DFT results

With r²SCAN, we obtain for BaAgAu4 (F-43m) an ε2^inter(0.5 eV) of 56, an ε2^inter(0.75 eV) of 34, an ε2^inter(1 eV) of 30, an ε2^inter(1.25 eV) of 28, an ε2^inter(1.5 eV) of 30 and an ε2^inter(2 eV) of 9.7.
Calculations on GaSr2Zn7 (P-4m2) with r²SCAN (remark: metallic, and in good metals electrons carry most of the heat) yield a bulk modulus divided by modulus of rigidity of 2.07, a longitudinal wave velocity of 3.99 km/s, a speed of sound (transverse waves) of 2.16 km/s, a mean sound speed of 2.41 km/s, a θ_Debye of 265 K and a lower limit of lattice thermal conductivity of 0.63 W/(m K).
Calculations on Sc3GeN (Cmcm) with r²SCAN yield a shortest Sc–N distance of 2.23 Å and a shortest Sc–Ge distance of 2.84 Å.
With r²SCAN+rVV10, we obtain for Bi2SbZr3 (Cmcm) an intensity reflection coefficient at 450 nm of 46 %, an intensity reflection coefficient at 550 nm of 50 %, an intensity reflection coefficient at 633 nm of 50 % and an intensity reflection coefficient at 650 nm of 50 %.
With r²SCAN, we obtain for CCuNa2O7P (P21/m) a computed minimum direct band gap of 1.26 eV.
With HSE, we obtain for AsCoSn (Pmn21) a magnitude of the largest Co magnetic moment within atomic spheres of 1.30 μB.
With r²SCAN, we obtain for CoGa5Lu (P4/mmm) a 4s orbital population per Ga atom (occupied states) of 1.0, an occupied Ga 4s band center relative to the Fermi level of -6.79 eV, a 4p orbital population per Ga atom (occupied states) of 2.0 and an occupied Ga 4p band center relative to the Fermi level of -3.93 eV.
With r²SCAN, we obtain for InNi2RhSc4 (R-3m) a 5s orbital population per In atom (occupied states) of 1.3, an occupied In 5s band center relative to the Fermi level of -6.20 eV, a 5p orbital population per In atom (occupied states) of 2.9 and an occupied In 5p band center relative to the Fermi level of -2.36 eV.